- OH/H-terminated Si(100)-(2×1) (one of each per dimer, all OH on the same side of the dimer row), reaction Si-H* + Hf(NEtMe)4 → Si-Hf(NEtMe)3* + HNEtMe (Hf(NEtMe)4 = tetrakis(ethylmethylamido)hafnium), simulation cell cross-section 1.18 nm²: optB88-vdW//r2SCAN+rVV10 (remark: not checked against measurements) reaction energy (from the separated reactants to the adsorbed products) -0.74 eV, reaction energy (from the separated reactants to the separated products) -0.33 eV, desorption energy of the gaseous product 0.41 eV
- bare W(110), reaction [C8H17S]* + MoCl5 → Cl* + [C8H17S]MoCl4 at a full inhibitor layer of 1-octanethiol (bound by OctSH → C8H17S* + ½ H2; 6.1 per nm²), 1.48 nm² cell: r2SCAN+rVV10 (remark: not checked against measurements; other bonds change too) reaction energy (from the separated reactants to the adsorbed products) 0.30 eV
- wurtzite CoO(0001) with 5.7 bridging OH per nm² (a model of cobalt's native oxide), reaction [C2H5O]* + Hf(NMe2)4 → NMe2* + [C2H5O]Hf(NMe2)3 (Hf(NMe2)4 = tetrakis(dimethylamido)hafnium) at a full inhibitor layer of ethanol (bound by EtOH + OH* → C2H5O* + H2O; 5.7 per nm²), less one molecule per cell,, 1.40 nm² cell: r2SCAN+rVV10 (remark: not checked against measurements; in the adsorbed product the ligand only bridges to the surface; other bonds change too) reaction energy (from the separated reactants to the adsorbed products) -0.49 eV
- clean Mo(110), reaction Hf(MeCp)2Me2 → Hf(MeCp)2Me* + Me* (Hf(MeCp)2Me2 = dimethylbis(methylcyclopentadienyl)hafnium), simulation cell cross-section 1.12 nm²: optB88-vdW//r2SCAN+rVV10 (remark: not checked against measurements) reaction energy (from the separated reactants to the adsorbed products) -2.15 eV
- clean Cu(111), reaction Ru(tmm)(CO)3 → Ru(tmm)(CO)2* + CO* (Ru(tmm)(CO)3 = tricarbonyl(trimethylenemethane)ruthenium) at a full inhibitor layer of HCOOH (bound by HCOOH → CHO2* + ½ H2; 6.7 per nm²), simulation cell cross-section 1.48 nm²: optB88-vdW//r2SCAN+rVV10 (remark: not checked against measurements; the inhibitors move aside, over an unknown barrier) reaction energy (from the separated reactants to the adsorbed products) 0.72 eV
- amorphous HfO2 with 6.7 OH/nm², reaction Hf(NMe2)4 → HfC8H24N4(H)* (in which the surface's O-H bond parts, with what it took from the surface in brackets; Hf(NMe2)4 = tetrakis(dimethylamido)hafnium) at a full inhibitor layer of pinacolborane (bound by HBpin + H* → BC6H12O2* + H2; 3.3 per nm²), simulation cell cross-section 1.19 nm²: HSE06-D3(BJ)//r2SCAN+rVV10 (remark: not checked against measurements; one patch of a glass that a learned potential made) reaction energy (from the separated reactants to the adsorbed products) 1.66 eV
- TiN(111) ending in a complete oxygen layer at the would-be nitrogen sites, with every third O atom bonded to H, reaction Ru(cymene)(chd) → Ru(cymene)* + chd (with further changes of bonds; Ru(cymene)(chd) = (1,3-cyclohexadiene)(p-cymene)ruthenium), simulation cell cross-section 0.93 nm²: optB88-vdW//r2SCAN+rVV10 (remark: not checked against measurements; other bonds change too) reaction energy (from the separated reactants to the adsorbed products) -0.30 eV, reaction energy (from the separated reactants to the separated products) 0.49 eV, desorption energy of the gaseous product 0.78 eV
- Cl-covered α-cristobalite SiO2(101) (Cl coverage 4.9 nm⁻²), reaction Mo(PhEt)2 → Mo(PhEt)* + PhEt (Mo(PhEt)2 = bis(ethylbenzene)molybdenum), simulation cell cross-section 1.63 nm²: optB88-vdW//r2SCAN+rVV10 (remark: not checked against measurements) reaction energy (from the separated reactants to the separated products) 2.00 eV
- amorphous Al2O3 with 7.2 OH per nm², reaction O-H* + MoO2(acac)2 → O-MoO2(acac)* + Hacac (MoO2(acac)2 = bis(acetylacetonato)dioxomolybdenum) at a full inhibitor layer of bis(dimethylamino)dimethylsilane (bound by SiMe2(NMe2)2 + H* → SiC4H12N* + C2H7N; 1.8 per nm²), less one molecule per cell,, 1.11 nm² cell: r2SCAN+rVV10 (remark: not checked against measurements; one patch of a glass that a learned potential made; the slab has a lower form) reaction energy (from the separated reactants to the adsorbed products) -1.69 eV, reaction energy (from the separated reactants to the separated products) -0.78 eV
- H-terminated Si0.5Ge0.5(100)-(2×1) (one H per dimer atom), reaction Si-H* + Hf(NMe2)4 → Si-NMe2* + HfH(NMe2)3 (Hf(NMe2)4 = tetrakis(dimethylamido)hafnium), simulation cell cross-section 1.22 nm²: rev-vdW-DF2//r2SCAN+rVV10 (remark: not checked against measurements; one random arrangement of the alloy) reaction energy (from the separated reactants to the adsorbed products) -0.07 eV, desorption energy of the gaseous product 0.44 eV
- bare C54-TiSi2(001), reaction Ru(EtCp)(dmpd) → Ru(EtCp)* + dmpd* (Ru(EtCp)(dmpd) = (2,4-dimethylpentadienyl)(ethylcyclopentadienyl)ruthenium), 1.57 nm² cell: optB88-vdW//r2SCAN+rVV10 (remark: not checked against measurements; the slab has a lower form) reaction energy (from the separated reactants to the adsorbed products) -3.34 eV
- β-Si3N4(0001) with 6.0 OH and 6.0 NH per nm², carrying the product of O-H* + Mo(PhEt)2 → O-Mo(PhEt)(PhEt·H)*, reaction Mo(PhEt)(PhEt·H)* + H2 → Mo(PhEt·H)(H2)* + PhEt (with the co-reactant's H-H bond parted), simulation cell cross-section 1.50 nm²: rev-vdW-DF2//r2SCAN+rVV10 (remark: not checked against measurements; the reference surface relaxed to a lower form; the slab has a lower form; the surface rearranged as it relaxed) reaction energy (from the separated reactants to the separated products) 0.36 eV
- bare Ru(0001), reaction C3H8ClSi* + H2O → SiMe3Cl + OH* at a full inhibitor layer of chlorotrimethylsilane (bound by SiMe3Cl → SiC3H8Cl* + ½ H2; 2.5 per nm²), 1.57 nm² cell: r2SCAN+rVV10 (remark: this method missed its lab check on layers' densities and losses; other bonds change too; some of the layer's molecules broke further as it was packed) reaction energy (from the separated reactants to the adsorbed products) -1.20 eV, reaction energy (from the separated reactants to the separated products) -0.38 eV, desorption energy of the gaseous product 0.82 eV
- amorphous WO3 with 4.1 OH per nm² (a model of tungsten's native oxide), carrying the product of Mo(C6H6)2 → Mo(C6H6)* + C6H6, reaction Mo(C6H6)* + H2 → MoH(C6H6·H)*, 1.46 nm² cell: HSE06-D3(BJ)//r2SCAN+rVV10 (remark: not checked against measurements; its electronic state is in doubt; one patch of a glass that a learned potential made; the path runs on past a lower product; the precursor's own reaction is doubtful; the reference surface relaxed to a lower form; the surface rearranged as it relaxed) reaction energy (from the separated reactants to the adsorbed products) 0.83 eV
- adsorbate-free (010) face of NiSi (Miller indices referred to the Pnma cell with b shortest), reaction Ru(dmbd)(CO)3 → C9H9O3Ru* + H* (by C-H scission; Ru(dmbd)(CO)3 = tricarbonyl(2,3-dimethylbutadiene)ruthenium), simulation cell cross-section 1.13 nm²: r2SCAN+rVV10 (remark: not checked against measurements; the slab has a lower form) reaction energy (from the separated reactants to the adsorbed products, with the surface annealed) -1.88 eV
- model ruthenium native oxide, disordered RuO2 on Ru(0001), OH density 3.8 per nm², reaction Zr(NMe2)4 → C8H23N4Zr* + H* (by C-H scission; Zr(NMe2)4 = tetrakis(dimethylamido)zirconium), simulation cell cross-section 1.57 nm²: rev-vdW-DF2//r2SCAN+rVV10 (remark: not checked against measurements; its electronic state is in doubt; one patch of a glass that a learned potential made) reaction energy (from the separated reactants to the adsorbed products) -3.00 eV
- a-MoO3 with 4.1 OH/nm² (Mo native oxide model), reaction O-H* + MoO2Cl2 → O-MoO2Cl* + HCl at a full inhibitor layer of pyridine (bound by pyridine → C5H4N* + H*; 2.0 per nm²), less one molecule per cell,, simulation cell cross-section 1.46 nm²: rev-vdW-DF2//r2SCAN+rVV10 (remark: not checked against measurements; one patch of a glass that a learned potential made) reaction energy (from the separated reactants to the separated products) -0.57 eV
- hydroxylated wurtzite ZnO(0001), with 5.6 bridging OH per nm², reaction O-H* + HfCl4 → O-HfCl3* + HCl at a full inhibitor layer of (dimethylamino)trimethylsilane (bound by SiMe3(NMe2) + H* → SiC3H9* + C2H7N; 2.8 per nm²), less one molecule per cell,, 1.44 nm² cell: HSE06-D3(BJ)//r2SCAN+rVV10 (remark: not checked against measurements; the polar slab has an unscreened field) reaction energy (from the separated reactants to the separated products) -2.42 eV
- amorphous TiO2 with 4.1 OH per nm², carrying the product of O-H* + Ru(acac)3 → O-Ru(acac)2* + Hacac, reaction Ru(acac)2* + H2 → RuH(acac)* + Hacac, 1.46 nm² cell: rev-vdW-DF2//r2SCAN+rVV10 (remark: not checked against measurements; one patch of a glass that a learned potential made; the precursor's own reaction is doubtful) reaction energy (from the separated reactants to the adsorbed products) 0.89 eV, reaction energy (from the separated reactants to the separated products) 1.16 eV, desorption energy of the gaseous product 0.27 eV
- bare TiC(100), reaction Ru(dmbd)(CO)3 → Ru(dmbd)(CO)2* + CO* (Ru(dmbd)(CO)3 = tricarbonyl(2,3-dimethylbutadiene)ruthenium), 1.21 nm² cell: rev-vdW-DF2//r2SCAN+rVV10 (remark: not checked against measurements) reaction energy (from the separated reactants to the adsorbed products) -1.92 eV
- hydroxylated rutile SnO2(110), with 4.7 terminal OH and 4.7 bridging OH per nm², reaction O-H* + HfCl4 → O-HfCl3* + HCl at a full inhibitor layer of (dimethylamino)trimethylsilane (bound by SiMe3(NMe2) + H* → SiC3H9* + C2H7N; 2.3 per nm²), 1.29 nm² cell: rev-vdW-DF2//r2SCAN+rVV10 (remark: not checked against measurements; sensitive to the slab's thickness) reaction energy (from the separated reactants to the separated products) 0.56 eV